Calculated properties

compound  space group  functional  result
Na7CN2  P-3m1  r2SCAN  ΔHf -0.23 eV per atom
Bi2OSe2  P4/nmm, tetragonal  HSE06  calculated band-gap energy 1.13 eV
F6MnNiZn  P4_2nm, tetragonal  r2SCAN+U  highest magnetic moment on any atom 4.25 Bohr magnetons; μ_0M_s 0.33 T; min(E_non-FM) − EFM -13 meV per magnetic atom
H3PtRa  I4/mmm, tetragonal  r2SCAN+rVV10  net magnetic moment μ 0.00 μB per atom